Calculated properties

hexagonal strontium gallium nitride Sr3GaN3 (No. 176) by r²SCAN → ion-clamped dielectric constant 6.07, lowest zone-centre optical mode frequency 104 cm^-1, maximum zone-center phonon frequency with LO-TO splitting 615 cm^-1, frequency of the softest polar mode 139 cm^-1, static birefringence Δn(0) 0.0764
orthorhombic V-Mo-Al compound V6Mo5Al (No. 71) by r²SCAN → net magnetization 0.00 μB/atom
Hf3InN (Pm-3m) by r²SCAN → formation energy -0.80 eV atom⁻¹
tetragonal calcium lead telluride CaPbTe2 (No. 123) by r²SCAN → atomic volume 33.8 Å³/atom
orthorhombic barium zinc selenide Ba2ZnSe3 (No. 62) by perturbation theory (r2SCAN) → ε_∞ used in AMSET 5.6
cubic Sm-Ir-Tl compound Sm4IrTl (No. 216) by r²SCAN (remark: 4f levels left out) → theoretical energy gap 0.00 eV
Ga4Al2O9 (P-3c1) by r²SCAN → atomic volume 9.3 Å³/atom
orthorhombic calcium chromium oxide CaCrO3 (No. 62) by r²SCAN → formation energy -2.68 eV atom⁻¹
BaZn2Ge2 (I4/mmm) by r²SCAN → Δω = ω(compressed) − ω_0 of the highest Raman-active mode at 1% linear compression 12.2 cm^-1
orthorhombic NiLaB3O7 (No. 67) by r2SCAN+U → atomic volume 9.1 Å³/atom
orthorhombic WLaO4Cl (No. 62) by HSE06 → theoretical energy gap 4.73 eV
Th5AsS4 (Immm), (011) surface by r²SCAN → surface energy per unit area 1.08 J m-2
gamma-dinickel orthosilicate (210) surface by r2SCAN+U (remark: may be polar) → surface energy per unit area 1.86 J m-2
monoclinic hafnium fluoride (110) surface by r²SCAN → surface energy per unit area 0.57 J m-2
orthorhombic InCdPSe (No. 31), temperature: 300 by Boltzmann equation in r2SCAN+rVV10 → κ_l,avg (300 K, phonon BTE, r2SCAN) 7.49 W/mK, lattice thermal conductivity along the least conductive direction at room temperature (dispersion-corrected r2SCAN) 6.03 W/mK, ratio of the largest to the smallest principal lattice thermal conductivity at room temperature in r2SCAN with van der Waals interactions 1.45, mean fractional phonon linewidth ⟨Γ/ω⟩ at room temperature from vdW-corrected r²SCAN 1.5 %, off-diagonal share of the lattice thermal conductivity at room temperature from r2SCAN Boltzmann transport 1.10 %
hexagonal scandium iron silicide Sc2Fe3Si (No. 194) by r²SCAN → atomic volume 14.5 Å³/atom
ScFeGe (P-62m) by r²SCAN → B_0 111 GPa
rhombohedral SrBa2TeO6 (No. 148) by r2SCANh → theoretical smallest direct band-gap energy E_g,dir 5.41 eV, theoretical E_g (with SOC) 5.28 eV, density 6.16 g cm⁻³, energy above the lowest-energy combination of other phases -46 meV/atom
orthorhombic strontium titanium oxide SrTi5O11 (No. 62) by r²SCAN → theoretical energy gap 2.91 eV
CdTi3C2 MAX phase, element: Cd, at: M by r2SCAN, harmonic → frequency of the lowest-lying optic mode at the Brillouin-zone centre (r²SCAN, imaginary taken as negative) 48 cm^-1, highest zone-centre mode frequency from r²SCAN, neglecting LO–TO splitting 655 cm^-1, lowest cell-doubling phonon frequency (r2SCAN, negative if imaginary) 28 cm^-1, largest imaginary phonon frequency (r2SCAN, given as negative, 0 if none) 0 cm^-1, r²SCAN maximum phonon frequency ω_max 697 cm^-1, average phonon frequency ⟨ω⟩ calculated with r2SCAN 357 cm^-1
orthorhombic AlAgSeS (No. 24), start: r²SCAN, carriers: holes by G0W0@r2SCAN, with spin-orbit coupling where it matters, at 300 K → G0W0 hole density-of-states effective mass 1.54 mₑ
triclinic NbSb3O7 (No. 2) by r2SCAN+rVV10 → density 5.39 g cm⁻³, energy above the lowest-energy combination of other phases 95 meV/atom, E_coh per atom 5.04 eV atom⁻¹
triclinic FeMgCa3NaSi4O14 (No. 1) by HSE06 → theoretical energy gap 4.47 eV
orthorhombic rhodium copper boride RhCuB (No. 43) by r²SCAN → atomic volume 11.3 Å³/atom